Relaxed structures from a DFT study of these cases:
- interstitial H in CoSi2 (Fm-3m)
- a neutral Co vacancy in CoSi2 (Fm-3m)
- H trapped at a vacancy of Co in CoSi2 (Fm-3m)
- a neutral Si vacancy in CoSi2 (Fm-3m)
- H trapped at a vacancy of Si in CoSi2 (Fm-3m)
- H migration by the interstitial mechanism in CoSi2 (Fm-3m)

They can include metastable forms, forms that only their symmetry keeps from distorting, and reference structures, such as a clean host or a free molecule. Many lattices were held, and may come from another functional. Learned potentials proposed many of the starting structures, and made any amorphous part.

A supercell (64 Co, 1 H and 127 Si atoms), relaxed in r2SCAN:
192
Lattice="0 10.6274 10.6274 10.6274 0 10.6274 10.6274 10.6274 0" pbc="T T T"
Co 5.272 5.273 0.004
Co 8.01 8.01 0.004
Co 0.28 0.28 0.28
Co 2.373 2.375 0.287
H 1.326 1.328 1.324
Si 3.954 3.954 1.333
Si 6.643 6.643 1.311
Si 9.332 9.333 1.33
Co 2.375 0.285 2.377
Co 0.282 2.377 2.377
Si 3.954 1.333 3.955
Si 1.333 3.955 3.955
Si 3.992 3.992 3.993
Si 6.646 3.991 3.992
Si 3.991 6.647 3.992
Si 6.64 6.64 3.979
Si 9.297 6.641 3.99
Si 6.641 9.298 3.99
Si 9.29 9.29 3.99
Si 11.956 9.336 3.95
Si 9.335 11.957 3.95
Si 11.954 11.955 4.095
Co 5.272 0.004 5.273
Co 0.004 5.273 5.273
Co 5.317 5.318 5.318
Co 7.969 7.969 5.318
Co 13.279 8.012 5.27
Co 10.628 10.629 5.317
Co 8.011 13.28 5.271
Co 13.282 13.283 5.316
Si 6.643 1.311 6.644
Si 3.991 3.992 6.647
Si 6.64 3.979 6.64
Si 9.297 3.99 6.642
Si 1.31 6.644 6.644
Si 3.978 6.64 6.64
Si 6.644 6.644 6.645
Si 9.304 6.64 6.64
Si 11.977 6.643 6.643
Si 3.989 9.298 6.642
Si 6.639 9.304 6.64
Si 9.297 9.297 6.647
Si 11.952 9.296 6.647
Si 14.619 9.296 6.644
Si 6.642 11.978 6.643
Si 9.295 11.952 6.647
Si 14.613 11.958 6.648
Si 9.295 14.619 6.644
Si 11.957 14.614 6.648
Si 11.959 11.96 6.671
Co 8.01 0.004 8.011
Co 7.969 5.317 7.97
Co 13.279 5.27 8.012
Co 0.003 8.01 8.011
Co 5.317 7.97 7.97
Co 10.634 7.971 7.971
Co 7.97 10.634 7.971
Co 13.288 10.623 7.969
Co 5.269 13.279 8.012
Co 10.622 13.288 7.969
Co 15.941 13.28 7.972
Co 13.279 15.941 7.972
Si 9.332 1.33 9.332
Si 11.957 3.95 9.336
Si 6.641 3.99 9.298
Si 9.29 3.99 9.291
Si 3.989 6.642 9.298
Si 6.64 6.64 9.304
Si 9.297 6.647 9.298
Si 11.952 6.647 9.296
Si 14.619 6.644 9.296
Si 1.329 9.333 9.333
Si 3.989 9.29 9.29
Si 6.646 9.298 9.298
Si 9.295 9.295 9.296
Si 11.96 9.303 9.303
Si 14.614 9.294 9.295
Si 17.268 9.294 9.295
Si 3.948 11.957 9.336
Si 6.646 11.952 9.296
Si 9.303 11.961 9.303
Si 11.953 11.953 9.297
Si 14.614 11.956 9.303
Si 17.262 11.956 9.295
Si 6.644 14.619 9.296
Si 9.294 14.614 9.295
Si 11.955 14.614 9.303
Si 14.612 14.612 9.297
Si 9.294 17.268 9.295
Si 11.956 17.262 9.295
Co 10.629 5.316 10.629
Co 7.97 7.971 10.635
Co 13.288 7.969 10.623
Co 5.315 10.629 10.629
Co 10.628 10.628 10.628
Co 15.945 10.622 10.622
Co 7.968 13.288 10.623
Co 13.282 13.282 10.628
Co 18.597 13.282 10.63
Co 10.621 15.945 10.622
Co 15.941 15.941 10.633
Co 13.281 18.598 10.63
Si 14.61 11.95 11.95
Si 11.949 14.611 11.95
Si 17.262 14.611 11.95
Si 14.61 17.262 11.95
Si 9.335 3.95 11.957
Si 11.954 4.095 11.956
Si 6.642 6.643 11.978
Si 9.295 6.647 11.953
Si 14.613 6.648 11.958
Si 11.959 6.671 11.96
Si 3.949 9.336 11.957
Si 6.646 9.296 11.953
Si 9.303 9.303 11.961
Si 11.953 9.297 11.953
Si 14.614 9.303 11.956
Si 17.262 9.294 11.957
Si 4.093 11.955 11.955
Si 6.671 11.96 11.96
Si 9.296 11.953 11.953
Si 11.957 11.958 11.958
Si 17.243 11.957 11.957
Si 19.82 11.954 11.955
Si 6.647 14.614 11.958
Si 9.303 14.614 11.956
Si 14.612 14.612 11.959
Si 11.956 17.243 11.957
Si 9.294 17.262 11.957
Si 11.953 19.821 11.955
Co 8.011 5.27 13.28
Co 13.282 5.316 13.283
Co 5.269 8.012 13.28
Co 10.622 7.969 13.289
Co 15.941 7.972 13.28
Co 7.968 10.623 13.289
Co 13.282 10.628 13.282
Co 18.597 10.629 13.282
Co 5.315 13.283 13.283
Co 10.627 13.282 13.282
Co 15.941 13.286 13.286
Co 7.971 15.941 13.28
Co 13.286 15.941 13.286
Co 10.629 18.597 13.282
Si 19.991 14.549 14.549
Si 14.548 19.992 14.549
Si 9.295 6.644 14.619
Si 11.958 6.648 14.614
Si 6.644 9.296 14.619
Si 9.294 9.294 14.614
Si 11.956 9.303 14.615
Si 14.612 9.297 14.613
Si 11.949 11.95 14.611
Si 17.262 11.949 14.611
Si 6.647 11.958 14.614
Si 9.303 11.956 14.615
Si 14.612 11.959 14.613
Si 9.296 14.612 14.613
Si 11.958 14.612 14.613
Si 14.609 14.609 14.609
Si 17.266 14.617 14.617
Si 11.949 17.262 14.611
Si 14.616 17.266 14.617
Si 17.267 17.268 14.587
Co 13.279 7.972 15.942
Co 10.622 10.622 15.945
Co 15.941 10.633 15.942
Co 7.971 13.279 15.941
Co 13.286 13.286 15.941
Co 10.633 15.941 15.942
Co 15.94 15.941 15.941
Co 18.593 18.594 15.942
Si 11.956 11.957 17.243
Si 9.294 9.294 17.269
Si 11.956 9.295 17.262
Si 14.61 11.95 17.262
Si 9.294 11.956 17.262
Si 11.949 14.611 17.262
Si 14.616 14.617 17.267
Si 17.267 14.586 17.268
Si 14.586 17.267 17.268
Si 17.268 17.268 17.269
Si 19.947 17.268 17.268
Si 17.267 19.948 17.268
Co 13.281 10.63 18.598
Co 10.629 13.282 18.598
Co 18.593 15.942 18.594
Co 15.942 18.593 18.594
Si 11.953 11.954 19.821
Si 17.267 17.268 19.948
Si 14.549 14.549 19.992
Si 19.985 19.985 19.985

A supercell (64 Co, 1 H and 127 Si atoms), relaxed in r2SCAN:
192
Lattice="0 10.6274 10.6274 10.6274 0 10.6274 10.6274 10.6274 0" pbc="T T T"
Co 5.297 5.298 -0.002
Co 8.009 8.01 0.001
Co 2.575 2.578 0.08
Co 0.184 0.184 0.209
Si 3.979 3.979 1.334
Si 6.65 6.65 1.312
Si 9.324 9.325 1.341
H 0.921 0.923 1.725
Co 2.448 0.184 2.475
Co 0.183 2.448 2.475
Co 5.324 2.66 2.664
Co 2.66 5.325 2.664
Si 1.338 3.95 3.95
Si 3.95 1.339 3.95
Si 3.989 3.99 3.992
Si 6.647 3.993 3.993
Si 3.993 6.648 3.994
Si 6.639 6.639 3.979
Si 9.294 6.638 3.992
Si 6.638 9.294 3.992
Si 9.29 9.29 3.99
Si 11.944 9.325 3.959
Si 9.325 11.944 3.96
Si 11.96 11.96 4.091
Co 5.275 0.003 5.275
Co 0.003 5.275 5.275
Co 5.318 5.318 5.319
Co 7.966 7.966 5.319
Co 13.281 8.01 5.271
Co 10.623 10.623 5.329
Co 8.01 13.281 5.272
Co 13.29 13.29 5.334
Si 6.642 1.308 6.643
Si 6.639 3.976 6.64
Si 9.294 3.991 6.639
Si 1.308 6.643 6.643
Si 3.976 6.64 6.64
Si 6.642 6.643 6.644
Si 9.304 6.639 6.64
Si 11.975 6.65 6.635
Si 3.991 9.295 6.639
Si 6.639 9.304 6.64
Si 9.293 9.293 6.65
Si 11.955 9.294 6.647
Si 14.615 9.299 6.639
Si 6.649 11.976 6.635
Si 9.294 11.956 6.647
Si 14.613 11.954 6.647
Si 9.299 14.616 6.639
Si 11.953 14.613 6.647
Si 3.994 3.994 6.651
Si 11.958 11.958 6.668
Co 8.008 0.003 8.008
Co 10.62 2.659 7.96
Co 7.967 5.318 7.968
Co 0.003 8.009 8.008
Co 5.318 7.967 7.968
Co 10.633 7.968 7.97
Co 2.659 10.621 7.96
Co 7.968 10.633 7.97
Co 13.287 10.621 7.972
Co 10.621 13.287 7.972
Co 15.942 13.276 7.97
Co 13.276 15.943 7.971
Si 9.337 1.336 9.335
Si 6.636 3.992 9.294
Si 9.291 3.987 9.292
Si 11.954 3.977 9.306
Si 3.992 6.636 9.295
Si 6.64 6.64 9.305
Si 9.294 6.648 9.296
Si 11.956 6.642 9.294
Si 14.618 6.641 9.295
Si 1.336 9.338 9.335
Si 3.987 9.291 9.292
Si 6.647 9.294 9.296
Si 9.293 9.293 9.295
Si 11.959 9.3 9.303
Si 14.614 9.292 9.294
Si 17.273 9.299 9.297
Si 3.976 11.955 9.306
Si 6.642 11.956 9.294
Si 9.299 11.959 9.303
Si 11.952 11.952 9.299
Si 14.614 11.955 9.303
Si 17.262 11.952 9.295
Si 6.641 14.618 9.295
Si 9.291 14.614 9.294
Si 11.955 14.614 9.302
Si 14.612 14.612 9.296
Si 9.299 17.273 9.298
Si 11.951 17.262 9.295
Co 10.62 5.323 10.624
Co 7.968 7.969 10.636
Co 13.286 7.967 10.624
Co 5.322 10.62 10.624
Co 10.625 10.626 10.628
Co 15.941 10.62 10.623
Co 7.966 13.286 10.624
Co 13.282 13.282 10.628
Co 18.58 13.288 10.622
Co 10.62 15.941 10.623
Co 15.942 15.942 10.635
Co 13.288 18.58 10.622
Si 11.971 4.046 11.94
Si 4.044 11.972 11.938
Si 19.824 11.958 11.949
Si 9.337 3.948 11.95
Si 6.642 6.642 11.98
Si 9.296 6.644 11.955
Si 14.614 6.643 11.954
Si 11.959 6.651 11.959
Si 3.947 9.338 11.95
Si 6.644 9.297 11.955
Si 9.3 9.301 11.961
Si 11.953 9.294 11.953
Si 14.613 9.3 11.955
Si 17.262 9.294 11.953
Si 14.609 11.949 11.95
Si 6.65 11.959 11.959
Si 9.293 11.953 11.953
Si 11.956 11.956 11.958
Si 17.246 11.956 11.956
Si 6.643 14.614 11.954
Si 9.299 14.613 11.955
Si 11.949 14.609 11.95
Si 14.613 14.613 11.958
Si 17.262 14.611 11.954
Si 11.956 17.246 11.956
Si 9.294 17.262 11.952
Si 14.611 17.262 11.954
Si 11.958 19.824 11.95
Co 8.009 5.273 13.28
Co 5.273 8.009 13.28
Co 10.624 7.969 13.286
Co 15.942 7.97 13.279
Co 7.968 10.624 13.286
Co 13.282 10.625 13.284
Co 18.584 10.623 13.287
Co 10.625 13.282 13.284
Co 15.938 13.286 13.287
Co 7.969 15.942 13.279
Co 13.285 15.937 13.287
Co 10.623 18.584 13.287
Si 20.007 14.531 14.532
Si 14.531 20.007 14.532
Si 9.299 6.639 14.616
Si 11.954 6.645 14.612
Si 6.639 9.299 14.616
Si 9.294 9.295 14.613
Si 11.954 9.301 14.615
Si 14.612 9.294 14.614
Si 6.644 11.954 14.612
Si 9.301 11.954 14.615
Si 11.95 11.95 14.613
Si 14.611 11.957 14.614
Si 17.262 11.953 14.611
Si 9.294 14.612 14.614
Si 11.957 14.611 14.614
Si 14.611 14.611 14.613
Si 17.272 14.614 14.613
Si 11.953 17.262 14.611
Si 14.613 17.272 14.613
Si 17.27 17.27 14.587
Co 13.276 7.969 15.943
Co 10.623 10.623 15.944
Co 15.942 10.633 15.942
Co 7.969 13.276 15.943
Co 13.285 13.285 15.942
Co 10.632 15.942 15.942
Co 15.944 15.944 15.936
Co 18.596 18.596 15.941
Si 9.298 9.298 17.273
Si 11.952 9.296 17.264
Si 9.295 11.952 17.264
Si 11.957 11.957 17.262
Si 14.612 11.954 17.265
Si 11.954 14.612 17.265
Si 14.617 14.617 17.269
Si 17.277 14.597 17.258
Si 14.596 17.277 17.258
Si 17.27 17.27 17.267
Si 19.948 17.27 17.266
Si 17.27 19.948 17.265
Co 15.923 13.286 18.612
Co 13.286 15.924 18.612
Co 18.598 15.945 18.592
Co 15.944 18.598 18.592
Si 11.97 11.97 19.867
Si 17.276 17.277 19.938
Si 14.565 14.565 19.973
Si 20.003 20.004 20.004
